DFT results

## MoO3, substitutional P impurity at the O site (P_O) (site 1 of 3) in a sheet, 8.33% P
PBEsol results
vertical height h between the lowest and highest atoms: 6.713 Å
mean nearest-neighbor distance d_NN of the dopant site: 2.218 Å
change in the in-plane area per atom: 0.723 %

## GeTiO3, substitutional Sb impurity at the Ge site (Sb_Ge) in a sheet, 16.7% Sb
PBEsol results
vertical height h between the lowest and highest atoms: 4.178 Å
average distance from the dopant site to its 3 nearest neighbors: 1.978 Å
change in the in-plane area per atom: 0.234 %

## VOBr, substitutional Cl impurity at the O site (Cl_O) in a sheet, 25% Cl
PBEsol results
vertical height h between the lowest and highest atoms: 5.401 Å
average distance from the dopant site to its 4 nearest neighbors: 2.376 Å
change in the in-plane area per atom: 8.978 %

## BiSbTe3, neutral missing Te atom (v_Te) (next to 3 Bi and 3 Sb) in a sheet, 35-atom cell
PBE results
vertical height h between the lowest and highest atoms: 7.663 Å
mean outward relaxation of the nearest neighbours around the defect: -0.056 Å
maximum host-atom displacement Δr_max: 0.377 Å

## InGaSeTe, neutral Te-on-Se antisite in a sheet, 36-atom cell
PBE results
vertical height h between the lowest and highest atoms: 5.481 Å
mean outward relaxation of the nearest neighbours around the defect: 0.036 Å
maximum host-atom displacement Δr_max: 0.055 Å

## Zr, (111) film, about 10 Å thick, with Hf for the outermost Zr
PBEsol results
vertical height h between the lowest and highest atoms: 7.452 Å
first-neighbor distance from a substitutional site to the film's host atoms: 3.009 Å

## SbNbSe4, Pb substituting for Sb in a sheet, under +3% of biaxial strain in its plane, 16.7% Pb
PBE results
vertical height h between the lowest and highest atoms: 3.264 Å
average distance from the dopant site to its 6 nearest neighbors: 3.002 Å
change in the in-plane area per atom: 0.000 %

## ordered Zr0.5Ti1.5Te2P, neutral missing P atom (v_P) (next to 4 Ti and 2 Zr) in a sheet, 20-atom cell
PBEsol results
vertical height h between the lowest and highest atoms: 6.397 Å
mean outward relaxation of the nearest neighbours around the defect: 0.036 Å
maximum host-atom displacement Δr_max: 0.114 Å

## GeS, neutral S on the Ge site (S_Ge) in a sheet, 32-atom cell
r2SCAN results
vertical height h between the lowest and highest atoms: 3.035 Å
mean outward relaxation of the nearest neighbours around the defect: 0.219 Å
maximum host-atom displacement Δr_max: 0.638 Å

## NbSSe, substitutional Bi impurity at the Nb site (Bi_Nb) in a sheet, 25% Bi
PBEsol results
vertical height h between the lowest and highest atoms: 3.331 Å
average distance from the dopant site to its 6 nearest neighbors: 2.777 Å
change in the in-plane area per atom: 8.981 %

## HfSTe, Bi substituting for Te in a sheet, 14.3% Bi
PBE results
vertical height h between the lowest and highest atoms: 3.441 Å
average distance from the dopant site to its 3 nearest neighbors: 3.057 Å
change in the in-plane area per atom: -1.313 %

## NbSe2, neutral missing Nb atom (v_Nb) in a sheet, 36-atom cell
PBEsol results
vertical height h between the lowest and highest atoms: 3.453 Å
mean outward relaxation of the nearest neighbours around the defect: 0.029 Å
maximum host-atom displacement Δr_max: 0.106 Å